| compound | symmetry | method | RPA stabilisation of the most favourable antiparallel state with respect to the ferromagnet [meV per magnetic atom] |
|---|---|---|---|
| BaFe2O3(OH)2·9H2O | P-1 | derived from the RPA on the spins' coupling (on r2SCAN+U's orbitals) | 252 |
| orthorhombic FeCl2F | Immm, no. 71 | derived from the RPA on the spins' coupling (on r2SCAN+U's orbitals) | 80 |
| orthorhombic NaBiTc2O6 | Pmn21, no. 31 | derived from the RPA on the spins' coupling (on r2SCAN+U's orbitals) | 222 |
| La4Cr4O11 | Pm | derived from the RPA on the spins' coupling (on r2SCAN+U's orbitals) | 268 |
| orthorhombic Sr3Co2O5Br2 | Cmce, no. 64 | derived from the RPA on the spins' coupling (on r2SCAN+U's orbitals) | 247 |
| LuCr2Mo5O12 | R3 | derived from the RPA on the spins' coupling (on r2SCAN+U's orbitals) | 291 |
| tetragonal Mn5As2Te2 | P-4m2, no. 115 | derived from the RPA on the spins' coupling (on r2SCAN+U's orbitals) | 344 |
| Fe2O3 | Cmc21 | derived from the RPA on the spins' coupling (on r2SCAN+U's orbitals) | 348 |